| Compound | Space group | System | Functional | Remark | Result | measured |
|---|---|---|---|---|---|---|
| ZrBr₄ | P2/c | - | GLLB-SC | doubtful | direction-averaged hole mass m_h (harmonic mean) 1.282 m0 | - |
| KSbS₂ | C2/c | +1.12% shear strain between [001] and [010] | PBE | - | direction-averaged hole mass m_h (harmonic mean) 0.978 m0 | - |
| SbTaO₄ | Pmn2₁ | - | rSCAN | doubtful | direction-averaged hole mass m_h (harmonic mean) 2.124 m0 | - |
| La₂YLuO₆ | Pm | - | PBE | doubtful | direction-averaged hole mass m_h (harmonic mean) 2.422 m0 | - |
| Mg₂SSe | P4/mmm | -0.75% uniaxial strain along [110] | WC | - | direction-averaged hole mass m_h (harmonic mean) 0.410 m0 | - |
| cubic perovskite PbZrO₃ | - | - | PBE | doubtful | direction-averaged hole mass m_h (harmonic mean) 1.594 m0 | - |
| AgGaSeS | I2₁2₁2₁ | -3% biaxial strain in the (001) plane, other dimensions held | r²SCAN | - | direction-averaged hole mass m_h (harmonic mean) 0.432 m0; direction-averaged in-plane stress σ_ip (positive for tension) -4.784 GPa | - |
| Na₂WO₄ | Fd-3m | +1.6% biaxial strain in the (001) plane | LDA | - | direction-averaged hole mass m_h (harmonic mean) 4.221 m0 | - |
| CdHgS₂ | Cm | +1% uniaxial strain along [100], other dimensions held | r²SCAN | - | direction-averaged hole mass m_h (harmonic mean) 0.217 m0; E(ε) − E(0) 0.517 meV/atom; uniaxial stress σ (positive in tension) 0.833 GPa | - |
| GeSi2O6 | C2 | +3% biaxial strain in the (001) plane | PBE | doubtful | direction-averaged hole mass m_h (harmonic mean) 3.594 m0 | - |
| GaAl3P3As | R3m | -1.2% uniaxial strain along [0001] | LDA | - | direction-averaged hole mass m_h (harmonic mean) 0.287 m0; E(ε) − E(0) 1.427 meV/atom; uniaxial stress σ (positive in tension) -1.803 GPa | - |
| monoclinic AlNbO₄ | - | +0.5% uniaxial strain along [100] | PBE | doubtful | direction-averaged hole mass m_h (harmonic mean) 3.088 m0 | - |
| h-BN | P6₃/mmc | -2.25% biaxial strain in the (0001) plane, other dimensions held | non-SCC DFTB+LJ (tight binding) | doubtful | direction-averaged hole mass m_h (harmonic mean) 0.868 m0 | - |
| CdSnO₃ | C2/m | -2.4% biaxial strain in the (100) plane, other dimensions held | LDA | doubtful | direction-averaged hole mass m_h (harmonic mean) 1.068 m0 | - |
| Li₄TiO₄ | Cmcm | +1% uniaxial strain along [001] | PBE | doubtful | direction-averaged hole mass m_h (harmonic mean) 2.046 m0 | - |
| HfSi₂N₄ | R3m | -3% biaxial strain in the (11-20) plane, other dimensions held | PBEsol | - | direction-averaged hole mass m_h (harmonic mean) 0.992 m0; direction-averaged in-plane stress σ_ip (positive for tension) -16.35 GPa | - |
| Li2SnBr4Cl2 | I4/mmm | - | AM05 | doubtful | direction-averaged hole mass m_h (harmonic mean) 1.240 m0 | - |
| InAl₃O₆ | R-3 | R-3 order with 50% unlike pairs | LDA | doubtful | direction-averaged hole mass m_h (harmonic mean) 2.012 m0 | - |
| SiGe | Cm | +3% biaxial strain in the (001) plane, other dimensions held | GFN1-xTB (tight binding) | doubtful: the gap is so narrow that the bands may be inverted | direction-averaged hole mass m_h (harmonic mean) 0.170 m0 | - |
| SnGeSeTe | R3m | +1% biaxial strain in the (11-20) plane | PBE | doubtful | direction-averaged hole mass m_h (harmonic mean) 0.146 m0 | - |
| ZrSi₂O₆ | C222 | +2% uniaxial strain along [100], other dimensions held | PBE | doubtful | direction-averaged hole mass m_h (harmonic mean) 2.442 m0 | - |
| Hf₂ZrTiO₈ | P-42m | -1.5% biaxial strain in the (001) plane | PBEsol | - | direction-averaged hole mass m_h (harmonic mean) 2.389 m0 | - |
| Sr₃ScNbO₇ | I4mm | - | PBE+rVV10L | - | direction-averaged hole mass m_h (harmonic mean) 1.570 m0 | - |
| Sr₂MnO₄ | I4/mmm | +2% uniaxial strain along [110], other dimensions held | r²SCAN | - | direction-averaged hole mass m_h (harmonic mean) 2.414 m0; highest spin magnetic moment among all atomic sites 2.753 μ_B; E(ε) − E(0) 3.750 meV/atom; uniaxial stress σ (positive in tension) 5.026 GPa | unstrained Sr2MnO4 (K2NiF4 type, I4/mmm): ordered moment = 2.42 μB (for Mn, along c, neutron diffraction) |
| demicheleite-(I) (BiSI) | Pnma | - | r2SCAN+rVV10 | - | direction-averaged hole mass m_h (harmonic mean) 0.969 m0 | - |
| CdZn₂SeTe₂ | Cm | +2.4% biaxial strain in the (010) plane | PBEsol | - | direction-averaged hole mass m_h (harmonic mean) 0.134 m0; E(ε) − E(0) 9.104 meV/atom; direction-averaged in-plane stress σ_ip (positive for tension) 2.154 GPa | - |
| In₂GeSiO₇ | Cm | -1% biaxial strain in the (001) plane | PBEsol | - | direction-averaged hole mass m_h (harmonic mean) 1.824 m0; E(ε) − E(0) 1.407 meV/atom; direction-averaged in-plane stress σ_ip (positive for tension) -1.669 GPa | - |
| BeCd₄Zn₃Te₈ | Pm | - | PBE+D3(BJ) | - | direction-averaged hole mass m_h (harmonic mean) 0.266 m0 | - |
| Al₅InTe₃Se₃ | - | atomically thin sheet, +1% biaxial strain in its plane | r²SCAN | - | direction-averaged hole mass m_h (harmonic mean) 2.208 m0; E(ε) − E(0) 1.750 meV/atom; mean normal membrane stress (tension positive) 0.824 N/m | - |
| Hf2Si3C5 | R3m | - | PBE | - | direction-averaged hole mass m_h (harmonic mean) 0.433 m0 | - |
| Na₄AgCl₅ | Immm | -1.5% uniaxial strain along [010] | LDA | doubtful | direction-averaged hole mass m_h (harmonic mean) 1.552 m0 | - |
| Sr₂HfSnO₆ | Fm-3m | - | PBE | doubtful | direction-averaged hole mass m_h (harmonic mean) 1.225 m0 | - |